DFT results

gas-phase reaction Al(CH3CH(CH2)CH3)2(iPr-amd) → AlH(CH3CH(CH2)CH3)(iPr-amd) + CH3C(CH2)CH3, iPr-amd: N,N'-diisopropylacetamidinate
functional: PBE0-D3(BJ)
remark: the same calculation in ωB97M-V missed its lab check on main-group barriers
one-step enthalpy of activation, 298 K: 180.6 kJ mol⁻¹
one-step entropy of activation (298 K, 1 bar): -14 J/(mol K)

the gas-phase insertion NbH3Cp2 + SiH2 → NbH2(SiH3)Cp2
functional: PW6B95-D3(BJ)//ωB97X-D3(BJ)
remark: the same calculation in ωB97M-V missed its lab check on activation energies
Δ‡H at 298 K (singlet PES, referenced to separated reactants): -116.5 kJ mol⁻¹

gas-phase reaction SiH2(NEt2)2 → Si(NEt2)2 + H2
functional: ωB97M-V//PBE0-D3(BJ)
remark: this method missed its lab check
Δ‡H at 298 K (one step): 296.7 kJ mol⁻¹
ΔG^‡ for one step at 298 K, 1 bar: 298 kJ mol⁻¹
ΔG^‡ for one step at 500 K, 1 bar: 298 kJ mol⁻¹
ΔG^‡ for one step at 700 K, 1 bar: 299 kJ mol⁻¹

the gas-phase reaction Ti(OEt)4 + NH3 → Ti(NH2)(OEt)3 + EtOH
functional: r2SCAN-D4//PBE0-D3(BJ)
remark: not checked against measurements; the saddle lies below the separated products; the barrier from the reactants' complex may be much higher
one-step enthalpic barrier at 298 K, measured from the isolated reactants: 44.3 kJ mol⁻¹

gas-phase reaction PdCp(allyl) + H2O → PdCp(OH) + propene
functional: ωB97M(2)//PBE0-D3(BJ)
remark: not checked against measurements; the saddle lies below the separated products; the products need a change of spin; the barrier from the reactants' complex may be much higher
one-step enthalpic barrier at 298 K, measured from the isolated reactants: 110.5 kJ mol⁻¹

gas-phase reaction SiF3(OEt) → SiF3(OH) + C2H4
functional: PBE0-D3(BJ)
remark: not checked against measurements
Δ‡H at 298 K (one step): 240.9 kJ mol⁻¹
activation entropy ΔS‡ at T = 298 K and p = 1 bar for a single step: 7 J/(mol K)

the gas-phase insertion SiBr4 + SiCl2 → SiBr3SiBrCl2
functional: CCSD(T)//ωB97X-D3(BJ)
remark: the same calculation in ωB97M-V missed its lab check on activation energies; its basis overbinds saddles with such heavy atoms, so the barrier is probably too low
Δ‡H at 298 K (singlet PES, referenced to separated reactants): 45.1 kJ mol⁻¹

gas-phase silyl group transfer between RuCl2(CO)3 and SiH4 producing Ru(SiH3)Cl(CO)3 and HCl
functional: PW6B95-D3(BJ)//ωB97X-D3(BJ)
remark: not checked against measurements
Δ‡H at 298 K (singlet PES, referenced to separated reactants): 5.6 kJ mol⁻¹

conversion of gaseous Ta((CH3)3CN)(N(CH3)2)3 and CH3OH into gaseous Ta((CH3)3CNH)(N(CH3)2)3(CH3O) via addition
functional: r2SCAN-D4//ωB97X-D3(BJ)
remark: not checked against measurements
Δ‡H at 298 K (singlet PES, referenced to separated reactants): -11.8 kJ mol⁻¹

gas-phase reaction Al(C2H5)2Cp → AlH(C2H5)Cp + C2H4
functional: PBE0-D3(BJ)
remark: the same calculation in ωB97M-V missed its lab check on main-group barriers
one-step enthalpy of activation, 298 K: 154.1 kJ mol⁻¹
one-step entropy of activation (298 K, 1 bar): -12 J/(mol K)

gas-phase reaction Zr(NEt2)4 + NH3 → Zr(NH2)(NEt2)3 + HNEt2
functional: r2SCAN-D4//PBE0-D3(BJ)
remark: not checked against measurements; the barrier from the reactants' complex may be much higher
one-step enthalpic barrier at 298 K, measured from the isolated reactants: 14.2 kJ mol⁻¹

the gas-phase reaction CH3OH → HCHO + H2
functional: r2SCAN-D4//PBE0-D3(BJ)
remark: the same calculation in ωB97M-V missed its lab check on main-group barriers
one-step enthalpy of activation, 298 K: 351.8 kJ mol⁻¹